Computed values

Sn2Ge3S2Se3 (Cm), (010) surface, 5.9 Å film by TM → ionisation energy 4.57 eV
La2Se3 (P21/m), (100) surface, 8.2 Å thick by r²SCAN → ionisation energy 5.39 eV
NaN3 (R-3m), (10-10) surface, 7.4 Å film by GGA-PBEsol → ionisation energy 4.01 eV
double perovskite La2ZnIrO6, (010) surface, 8.6 Å thick by r2SCAN+D3(BJ) → ionisation energy 4.67 eV
Na2HOBr (P21/m), (010) surface, 7.4 Å thick by GGA-PBEsol → ionisation energy 5.71 eV
antifluorite Mg2Si, (311) surface, 17.2 Å thick by r²SCAN → ionisation energy 3.84 eV
Li3Tl2Br5 (C2/m), (010) surface, 4.2 Å film by DFT-LDA → ionisation energy 6.47 eV
TiS (I41md), (100) surface, 11.2 Å thick by WC → ionisation energy 4.11 eV
BaTeSe2 (C2/c), (001) surface, 14.4 Å film by MGGAC → ionisation energy 5.44 eV
NaCuC2 (P4/mmm), (110) surface, 15.8 Å film by HLE17 → ionisation energy 6.33 eV
In2Al3Sb5 (Imm2), (100) surface, 8.9 Å film by r2SCAN+rVV10 → ionisation energy 5.02 eV
Rb2TlBr3 (Immm), (001) surface, 7.2 Å thick by r²SCAN → ionisation energy 4.89 eV
ordered Hf0.5Zr0.5STe, nanosheet by HSE → ionisation energy 5.33 eV
Na2Li2SrP2 (R-3m), (11-20) surface, 11.1 Å thick by GGA-PBEsol → ionisation energy 3.54 eV
ordered In0.8Al0.2P0.8Sb0.2 (Imm2), (010) surface, 8.4 Å thick by HSE → ionisation energy 4.98 eV
Li4OBr2 (I4/mmm), (100) surface, 3.9 Å thick by r²SCAN → ionisation energy 5.92 eV
Ga2Al3N5 (I4/mmm), (110) surface, 8.2 Å film by r2SCAN+rVV10 → ionisation energy 4.75 eV
HfPt2S6 (R-3), nanosheet, 1-layer by rVV10 → ionisation energy 6.36 eV
GeSSe (Pmm2), sheet, 1 layer by HISS (remark: doubtful) → ionisation energy 5.48 eV
Ga3PAs2 (C2), (100) surface, 17.8 Å thick by MS0 → ionisation energy 5.20 eV
BiSbSe3 (Pmn21), nanosheet, number of layers: 3 by DFT-LDA (remark: doubtful) → ionisation energy 5.21 eV
Pb4SnSe4Te (R-3m), (11-20) surface, 4.3 Å thick by GGA-PBEsol → ionisation energy 4.72 eV
CaMgS2 (Cmcm), (001) surface, 16.4 Å thick by GGA-PBEsol → ionisation energy 5.11 eV
CsLiCdO2 (P-1), (010) surface, 5.6 Å film by r²SCAN → ionisation energy 3.75 eV
Cd2SPo (I-42d), (110) surface, 4.4 Å thick by HSEsol → ionisation energy 5.99 eV
SrLaAgSTe2 (Cmcm), (010) surface, 7.2 Å thick by HSE → ionisation energy 4.60 eV
K2CdSnS4 (C2), (100) surface, 7.1 Å thick by r²SCAN → ionisation energy 5.88 eV
TlF (Pmmn), (010) surface, 8.9 Å film by HSE → ionisation energy 6.33 eV
Cd2Zn3S5 (C2), (100) surface, 13.2 Å film by GGA-PBEsol → ionisation energy 5.69 eV
ScBi2S4Cl (C2/m), (010) surface, 3.9 Å thick by r²SCAN → ionisation energy 6.89 eV
In2S3 (Pbam), nanosheet, 1-layer by DFT-LDA → ionisation energy 6.54 eV
ordered Hf0.25Zr0.5Ti0.25S2, neutral S monovacancy (site 8 of 8) in a sheet, supercell size: 36 atoms by r²SCAN (remark: doubtful) → ionisation energy 5.25 eV